Calculated properties

When Y2Zr3O9 (space group P-1) is calculated with a learned potential, harmonic, on a structure that the potential relaxed and DFT didn't, the lowest Γ-point optical phonon frequency from a machine-learned potential (negative if imaginary) is -33 cm⁻¹, the maximum phonon frequency at Γ from a machine-learned interatomic potential (no NAC) is 760 cm⁻¹, the lowest cell-doubling zone-boundary phonon frequency (MLIP, imaginary modes shown as negative) is -50 cm⁻¹, the largest imaginary phonon frequency from a machine-learning potential (given as negative, 0 if none) is -50 cm⁻¹ and the phonon ω_max (MLIP) is 765 cm⁻¹.
We ran PET-OMAD, harmonic (on a structure that the potential relaxed and DFT didn't) on PdAsH (space group No. 74) and found that its lowest Γ-point optical phonon frequency from a machine-learned potential (negative if imaginary) is 75 cm⁻¹, its maximum phonon frequency at Γ from a machine-learned interatomic potential (no NAC) is 945 cm⁻¹, its lowest cell-doubling zone-boundary phonon frequency (MLIP, imaginary modes shown as negative) is 48 cm⁻¹, its largest imaginary phonon frequency from a machine-learning potential (given as negative, 0 if none) is 0 cm⁻¹, its phonon ω_max (MLIP) is 1019 cm⁻¹ and its average phonon frequency from a machine-learning interatomic potential is 323 cm⁻¹.
When Bi4AlB11S24 (space group No. 1) is calculated with a learned potential, harmonic, on a structure that the potential relaxed and DFT didn't, the lowest Γ-point optical phonon frequency from a machine-learned potential (negative if imaginary) is 22 cm⁻¹, the maximum phonon frequency at Γ from a machine-learned interatomic potential (no NAC) is 1000 cm⁻¹, the lowest cell-doubling zone-boundary phonon frequency (MLIP, imaginary modes shown as negative) is 11 cm⁻¹, the largest imaginary phonon frequency from a machine-learning potential (given as negative, 0 if none) is 0 cm⁻¹, the phonon ω_max (MLIP) is 1010 cm⁻¹ and the average phonon frequency from a machine-learning interatomic potential is 352 cm⁻¹.
We ran a learned potential, harmonic, on a structure that the potential relaxed and DFT didn't on LaCuZn (space group No. 187) and found that its lowest Γ-point optical phonon frequency from a machine-learned potential (negative if imaginary) is 120 cm⁻¹, its maximum phonon frequency at Γ from a machine-learned interatomic potential (no NAC) is 171 cm⁻¹, its lowest cell-doubling zone-boundary phonon frequency (MLIP, imaginary modes shown as negative) is -29 cm⁻¹, its largest imaginary phonon frequency from a machine-learning potential (given as negative, 0 if none) is -29 cm⁻¹ and its phonon ω_max (MLIP) is 187 cm⁻¹.
When NaMgBO3 (space group No. 198) (element: Na) is calculated with a learned potential, harmonic, on a structure that the potential relaxed and DFT didn't, the lowest Γ-point optical phonon frequency from a machine-learned potential (negative if imaginary) is 144 cm⁻¹, the maximum phonon frequency at Γ from a machine-learned interatomic potential (no NAC) is 1341 cm⁻¹, the lowest cell-doubling zone-boundary phonon frequency (MLIP, imaginary modes shown as negative) is 89 cm⁻¹, the largest imaginary phonon frequency from a machine-learning potential (given as negative, 0 if none) is 0 cm⁻¹, the phonon ω_max (MLIP) is 1421 cm⁻¹ and the average phonon frequency from a machine-learning interatomic potential is 489 cm⁻¹.
When Mg3Hg4Sn (space group Pmmm) is calculated with PET-OMAD, harmonic (on a structure that the potential relaxed and DFT didn't), the lowest Γ-point optical phonon frequency from a machine-learned potential (negative if imaginary) is -20 cm⁻¹, the maximum phonon frequency at Γ from a machine-learned interatomic potential (no NAC) is 194 cm⁻¹, the lowest cell-doubling zone-boundary phonon frequency (MLIP, imaginary modes shown as negative) is -30 cm⁻¹, the largest imaginary phonon frequency from a machine-learning potential (given as negative, 0 if none) is -30 cm⁻¹ and the phonon ω_max (MLIP) is 250 cm⁻¹.
When trisodium phosphate (Na3PO4) (space group No. 36) is calculated with a learned potential, harmonic, on a structure that the potential relaxed and DFT didn't, the lowest Γ-point optical phonon frequency from a machine-learned potential (negative if imaginary) is -101 cm⁻¹, the maximum phonon frequency at Γ from a machine-learned interatomic potential (no NAC) is 1092 cm⁻¹, the lowest cell-doubling zone-boundary phonon frequency (MLIP, imaginary modes shown as negative) is -96 cm⁻¹, the largest imaginary phonon frequency from a machine-learning potential (given as negative, 0 if none) is -101 cm⁻¹ and the phonon ω_max (MLIP) is 1118 cm⁻¹.
When NO3Cl (space group P21) is calculated with PET-MAD, harmonic (on a structure that the potential relaxed and DFT didn't), the lowest Γ-point optical phonon frequency from a machine-learned potential (negative if imaginary) is 20 cm⁻¹, the maximum phonon frequency at Γ from a machine-learned interatomic potential (no NAC) is 1784 cm⁻¹, the lowest cell-doubling zone-boundary phonon frequency (MLIP, imaginary modes shown as negative) is 11 cm⁻¹, the largest imaginary phonon frequency from a machine-learning potential (given as negative, 0 if none) is 0 cm⁻¹, the phonon ω_max (MLIP) is 1784 cm⁻¹ and the average phonon frequency from a machine-learning interatomic potential is 466 cm⁻¹.
We ran PET-OMAD, harmonic (on a structure that the potential relaxed and DFT didn't) on Ag2BaTe2 (space group No. 164) (element: Ag) and found that its lowest Γ-point optical phonon frequency from a machine-learned potential (negative if imaginary) is 35 cm⁻¹, its maximum phonon frequency at Γ from a machine-learned interatomic potential (no NAC) is 123 cm⁻¹, its lowest cell-doubling zone-boundary phonon frequency (MLIP, imaginary modes shown as negative) is -8 cm⁻¹, its largest imaginary phonon frequency from a machine-learning potential (given as negative, 0 if none) is -8 cm⁻¹ and its phonon ω_max (MLIP) is 143 cm⁻¹.
We ran a learned potential, harmonic, on a structure that the potential relaxed and DFT didn't on CaMgV2O7 (space group No. 5) and found that its lowest Γ-point optical phonon frequency from a machine-learned potential (negative if imaginary) is 35 cm⁻¹, its maximum phonon frequency at Γ from a machine-learned interatomic potential (no NAC) is 915 cm⁻¹, its lowest cell-doubling zone-boundary phonon frequency (MLIP, imaginary modes shown as negative) is -30 cm⁻¹, its largest imaginary phonon frequency from a machine-learning potential (given as negative, 0 if none) is -43 cm⁻¹ and its phonon ω_max (MLIP) is 998 cm⁻¹.
When Tc3Al (space group No. 194) is calculated with a learned potential, harmonic, on a structure that the potential relaxed and DFT didn't, the lowest Γ-point optical phonon frequency from a machine-learned potential (negative if imaginary) is 37 cm⁻¹, the maximum phonon frequency at Γ from a machine-learned interatomic potential (no NAC) is 338 cm⁻¹, the lowest cell-doubling zone-boundary phonon frequency (MLIP, imaginary modes shown as negative) is 24 cm⁻¹, the largest imaginary phonon frequency from a machine-learning potential (given as negative, 0 if none) is 0 cm⁻¹, the phonon ω_max (MLIP) is 353 cm⁻¹ and the average phonon frequency from a machine-learning interatomic potential is 183 cm⁻¹.
When Pd2AuH2 (space group I4/mmm) (element: H) is calculated with PET-OMAD, harmonic (on a structure that the potential relaxed and DFT didn't), the lowest Γ-point optical phonon frequency from a machine-learned potential (negative if imaginary) is 78 cm⁻¹, the maximum phonon frequency at Γ from a machine-learned interatomic potential (no NAC) is 603 cm⁻¹, the lowest cell-doubling zone-boundary phonon frequency (MLIP, imaginary modes shown as negative) is 39 cm⁻¹, the largest imaginary phonon frequency from a machine-learning potential (given as negative, 0 if none) is 0 cm⁻¹, the phonon ω_max (MLIP) is 725 cm⁻¹ and the average phonon frequency from a machine-learning interatomic potential is 241 cm⁻¹.
We ran a learned potential, harmonic, on a structure that the potential relaxed and DFT didn't on BiB3S6 (space group Cc) and found that its lowest Γ-point optical phonon frequency from a machine-learned potential (negative if imaginary) is -8 cm⁻¹, its maximum phonon frequency at Γ from a machine-learned interatomic potential (no NAC) is 988 cm⁻¹, its lowest cell-doubling zone-boundary phonon frequency (MLIP, imaginary modes shown as negative) is -17 cm⁻¹, its largest imaginary phonon frequency from a machine-learning potential (given as negative, 0 if none) is -17 cm⁻¹ and its phonon ω_max (MLIP) is 998 cm⁻¹.
When LiYPt2As2 (space group No. 194) (at: M) is calculated with a learned potential, harmonic, on a structure that the potential relaxed and DFT didn't, the lowest Γ-point optical phonon frequency from a machine-learned potential (negative if imaginary) is 31 cm⁻¹, the maximum phonon frequency at Γ from a machine-learned interatomic potential (no NAC) is 354 cm⁻¹, the lowest cell-doubling zone-boundary phonon frequency (MLIP, imaginary modes shown as negative) is 19 cm⁻¹, the largest imaginary phonon frequency from a machine-learning potential (given as negative, 0 if none) is 0 cm⁻¹, the phonon ω_max (MLIP) is 357 cm⁻¹ and the average phonon frequency from a machine-learning interatomic potential is 166 cm⁻¹.
When MgCuSn (space group No. 129) is calculated with PET-MAD, harmonic (on a structure that the potential relaxed and DFT didn't), the lowest Γ-point optical phonon frequency from a machine-learned potential (negative if imaginary) is 49 cm⁻¹, the maximum phonon frequency at Γ from a machine-learned interatomic potential (no NAC) is 226 cm⁻¹, the lowest cell-doubling zone-boundary phonon frequency (MLIP, imaginary modes shown as negative) is 20 cm⁻¹, the largest imaginary phonon frequency from a machine-learning potential (given as negative, 0 if none) is 0 cm⁻¹, the phonon ω_max (MLIP) is 242 cm⁻¹ and the average phonon frequency from a machine-learning interatomic potential is 143 cm⁻¹.
When RbPtTl4Se2 (space group No. 123) (element: Rb) is calculated with PET-MAD, harmonic (on a structure that the potential relaxed and DFT didn't), the lowest Γ-point optical phonon frequency from a machine-learned potential (negative if imaginary) is 27 cm⁻¹, the maximum phonon frequency at Γ from a machine-learned interatomic potential (no NAC) is 147 cm⁻¹, the lowest cell-doubling zone-boundary phonon frequency (MLIP, imaginary modes shown as negative) is -7 cm⁻¹, the largest imaginary phonon frequency from a machine-learning potential (given as negative, 0 if none) is -12 cm⁻¹ and the phonon ω_max (MLIP) is 147 cm⁻¹.